Calculations on valence-band holes in ZnRe2O8 (P-3m1, trigonal) with HSE06 + SOC yield a Seebeck coefficient at 600 K (doping 1e+18 per cm³) of 826 μV/K, a Seebeck coefficient at 600 K (doping 1e+19 per cm³) of 628 μV/K, a Seebeck coefficient at 600 K (doping 1e+20 per cm³) of 429 μV/K and a Seebeck coefficient at 600 K (doping 1e+21 per cm³) of 232 μV/K.

With r2SCAN + SOC, we obtain for electrons in 27R-SiC (R3m) a Seebeck coefficient at 600 K (doping 1e+18 per cm³) of -562 μV/K, a Seebeck coefficient at 600 K (doping 1e+19 per cm³) of -365 μV/K, a Seebeck coefficient at 600 K (doping 1e+20 per cm³) of -173 μV/K and a Seebeck coefficient at 600 K (doping 1e+21 per cm³) of -61 μV/K.

With HSE06 + SOC, we obtain for valence-band holes in Zn3Sb4O6F6 (I-43m, cubic) a Seebeck coefficient at 600 K (doping 1e+18 per cm³) of 800 μV/K, a Seebeck coefficient at 600 K (doping 1e+19 per cm³) of 602 μV/K, a Seebeck coefficient at 600 K (doping 1e+20 per cm³) of 403 μV/K and a Seebeck coefficient at 600 K (doping 1e+21 per cm³) of 205 μV/K.

Calculations on electron carriers in Ca2Ni3O8 (C2/m, monoclinic) with HSE06 + SOC yield a Seebeck coefficient at 600 K (doping 1e+18 per cm³) of -757 μV/K, a Seebeck coefficient at 600 K (doping 1e+19 per cm³) of -559 μV/K, a Seebeck coefficient at 600 K (doping 1e+20 per cm³) of -361 μV/K and a Seebeck coefficient at 600 K (doping 1e+21 per cm³) of -166 μV/K.

Calculations on electron carriers in AgCuTiTe3 (C2/m, monoclinic) with HSE06 + SOC yield a Seebeck coefficient at 600 K (doping 1e+18 per cm³) of -36 μV/K.

Calculations on holes in C8H7CuO2S (Pc) with r2SCAN + SOC yield a Seebeck coefficient at 600 K (doping 1e+18 per cm³) of 555 μV/K, a Seebeck coefficient at 600 K (doping 1e+19 per cm³) of 357 μV/K and a Seebeck coefficient at 600 K (doping 1e+20 per cm³) of 160 μV/K.

Calculations on valence-band holes in NbNiB2 (Pnma, orthorhombic) with r2SCAN + SOC (remark: The undoped crystal's own electrons and holes change the coefficient by 10 μV/K or more up to 10²¹ per cm³ at 300 K, up to 10²¹ at 600 K and up to 10²¹ at 900 K, and the second set's often at heavier doping and lower temperature too. Those values, of which some even have their sign reversed, hang on the overlap, and on giving electrons and holes the same relaxation time. r2SCAN can close a real gap) yield a Seebeck coefficient at 600 K (doping 1e+18 per cm³) of -3 μV/K, a Seebeck coefficient at 600 K (doping 1e+19 per cm³) of -3 μV/K, a Seebeck coefficient at 600 K (doping 1e+20 per cm³) of -3 μV/K and a Seebeck coefficient at 600 K (doping 1e+21 per cm³) of 2 μV/K.

Calculations on electron carriers in YInSe2 (R-3m, rhombohedral) with HSE06 + SOC yield a Seebeck coefficient at 600 K (doping 1e+18 per cm³) of -731 μV/K, a Seebeck coefficient at 600 K (doping 1e+19 per cm³) of -533 μV/K, a Seebeck coefficient at 600 K (doping 1e+20 per cm³) of -337 μV/K and a Seebeck coefficient at 600 K (doping 1e+21 per cm³) of -154 μV/K.

Calculations on electrons in Lu3BC3 (Cmcm) with r2SCAN + SOC (remark: The undoped crystal's own electrons and holes change the coefficient by 10 μV/K or more up to 10²¹ per cm³ at 300 K, up to 10²¹ at 600 K and up to 10²¹ at 900 K, and the second set's often at heavier doping and lower temperature too. Those values hang on the overlap, and on giving electrons and holes the same relaxation time. r2SCAN can close a real gap) yield a Seebeck coefficient at 600 K (doping 1e+19 per cm³) of -6 μV/K and a Seebeck coefficient at 600 K (doping 1e+21 per cm³) of -8 μV/K.

Calculations on valence-band holes in β-K2Te2 (P63/mmc, hexagonal) with r2SCAN + SOC (remark: The undoped crystal's own electrons and holes change the coefficient by 10 μV/K or more up to 10¹⁹ per cm³ at 900 K, and the second set's often at heavier doping and lower temperature too. Those values hang on the gap, and on giving electrons and holes the same relaxation time. r2SCAN usually makes a gap too narrow. HSE06 gives these bands a gap of 1.19 eV) yield a Seebeck coefficient at 600 K (doping 1e+21 per cm³) of 67 μV/K.

With HSE06 + SOC, we obtain for electrons in Ag3VSe3S (R3m) (remark: The electrons are so heavy that they may hop rather than move in bands, which the calculation assumes) a Seebeck coefficient at 600 K (doping 1e+18 per cm³) of -846 μV/K, a Seebeck coefficient at 600 K (doping 1e+19 per cm³) of -648 μV/K, a Seebeck coefficient at 600 K (doping 1e+20 per cm³) of -449 μV/K and a Seebeck coefficient at 600 K (doping 1e+21 per cm³) of -252 μV/K.

With HSE06 + SOC, we obtain for holes in BaGaAlS4 (P4/nbm) a Seebeck coefficient at 600 K (doping 1e+18 per cm³) of 686 μV/K, a Seebeck coefficient at 600 K (doping 1e+19 per cm³) of 488 μV/K, a Seebeck coefficient at 600 K (doping 1e+20 per cm³) of 294 μV/K and a Seebeck coefficient at 600 K (doping 1e+21 per cm³) of 116 μV/K.

With HSE06 + SOC, we obtain for electron carriers in MgOs3B4 (Cmcm, orthorhombic) a Seebeck coefficient at 600 K (doping 1e+18 per cm³) of -2 μV/K, a Seebeck coefficient at 600 K (doping 1e+19 per cm³) of -2 μV/K, a Seebeck coefficient at 600 K (doping 1e+20 per cm³) of -1 μV/K and a Seebeck coefficient at 600 K (doping 1e+21 per cm³) of 4 μV/K.

Calculations on electron carriers in Mo3Te2S4 (P3m1, trigonal) with r2SCAN + SOC (remark: The undoped crystal's own electrons and holes change the coefficient by 10 μV/K or more up to 10²⁰ per cm³ at 300 K, up to 10²⁰ at 600 K and up to 10²¹ at 900 K, and the second set's often at heavier doping and lower temperature too. Those values, of which some even have their sign reversed, hang on the overlap, and on giving electrons and holes the same relaxation time. r2SCAN can close a real gap. HSE06 gives these bands no gap) yield a Seebeck coefficient at 600 K (doping 1e+19 per cm³) of -2 μV/K.

Calculations on valence-band holes in Zr2NiAs2 (P63/mmc, hexagonal) with r2SCAN + SOC (remark: The undoped crystal's own electrons and holes change the coefficient by 10 μV/K or more up to 10²¹ per cm³ at 300 K, up to 10²¹ at 600 K and up to 10²¹ at 900 K, and the second set's often at heavier doping and lower temperature too. Those values, of which some even have their sign reversed, hang on the overlap, and on giving electrons and holes the same relaxation time. r2SCAN can close a real gap. HSE06 gives these bands no gap) yield a Seebeck coefficient at 600 K (doping 1e+21 per cm³) of -6 μV/K.

Calculations on valence-band holes in BiSb3Te6 (Cm, monoclinic) with r2SCAN + SOC (remark: The undoped crystal's own electrons and holes change the coefficient by 10 μV/K or more up to 10¹⁸ per cm³ at 300 K, up to 10¹⁹ at 600 K and up to 10²⁰ at 900 K, and the second set's often at heavier doping and lower temperature too. Those values hang on the gap, and on giving electrons and holes the same relaxation time. r2SCAN usually makes a gap too narrow. HSE06 gives these bands a gap of 0.12 eV) yield a Seebeck coefficient at 600 K (doping 1e+21 per cm³) of 56 μV/K.

Calculations on holes in Zn4P6N12Te (I-43m) with HSE06 + SOC yield a Seebeck coefficient at 600 K (doping 1e+18 per cm³) of 798 μV/K, a Seebeck coefficient at 600 K (doping 1e+19 per cm³) of 599 μV/K, a Seebeck coefficient at 600 K (doping 1e+20 per cm³) of 401 μV/K and a Seebeck coefficient at 600 K (doping 1e+21 per cm³) of 200 μV/K.

With HSE06 + SOC, we obtain for valence-band holes in La2BiO5 (P21/c, monoclinic) a Seebeck coefficient at 600 K (doping 1e+18 per cm³) of -4 μV/K.

Calculations on valence-band holes in Bi3Te2S (P-3m1, trigonal) with r2SCAN + SOC (remark: The undoped crystal's own electrons and holes change the coefficient by 10 μV/K or more up to 10¹⁹ per cm³ at 300 K, up to 10²⁰ at 600 K and up to 10²⁰ at 900 K, and the second set's often at heavier doping and lower temperature too. Those values hang on the gap, and on giving electrons and holes the same relaxation time. r2SCAN usually makes a gap too narrow. HSE06 gives these bands a gap of 0.04 eV) yield a Seebeck coefficient at 600 K (doping 1e+18 per cm³) of 24 μV/K.

Calculations on electron carriers in SrCuP (P63/mmc, hexagonal) with r2SCAN + SOC (remark: The undoped crystal's own electrons and holes change the coefficient by 10 μV/K or more up to 10²⁰ per cm³ at 300 K, up to 10²⁰ at 600 K and up to 10²¹ at 900 K, and the second set's often at heavier doping and lower temperature too. Those values, of which some even have their sign reversed, hang on the overlap, and on giving electrons and holes the same relaxation time. r2SCAN can close a real gap. HSE06 gives these bands a gap of 0.35 eV) yield a Seebeck coefficient at 600 K (doping 1e+19 per cm³) of 9 μV/K.

With HSE06 + SOC, we obtain for valence-band holes in MgNiF6 (R-3, rhombohedral) (remark: The holes are so heavy that they may hop rather than move in bands, which the calculation assumes) a Seebeck coefficient at 600 K (doping 1e+18 per cm³) of 912 μV/K, a Seebeck coefficient at 600 K (doping 1e+19 per cm³) of 713 μV/K, a Seebeck coefficient at 600 K (doping 1e+20 per cm³) of 515 μV/K and a Seebeck coefficient at 600 K (doping 1e+21 per cm³) of 316 μV/K.

With HSE06 + SOC, we obtain for electrons in AgAuAl2O4 (P-6m2) a Seebeck coefficient at 600 K (doping 1e+21 per cm³) of -45 μV/K.

With HSE06 + SOC, we obtain for holes in Ba(OH)Br·2H2O (P4/nmm) a Seebeck coefficient at 600 K (doping 1e+18 per cm³) of 752 μV/K, a Seebeck coefficient at 600 K (doping 1e+19 per cm³) of 554 μV/K, a Seebeck coefficient at 600 K (doping 1e+20 per cm³) of 357 μV/K and a Seebeck coefficient at 600 K (doping 1e+21 per cm³) of 170 μV/K.

With HSE06 + SOC, we obtain for holes in CuInSe2 (P-4m2) a Seebeck coefficient at 600 K (doping 1e+18 per cm³) of 599 μV/K, a Seebeck coefficient at 600 K (doping 1e+19 per cm³) of 409 μV/K, a Seebeck coefficient at 600 K (doping 1e+20 per cm³) of 226 μV/K and a Seebeck coefficient at 600 K (doping 1e+21 per cm³) of 100 μV/K.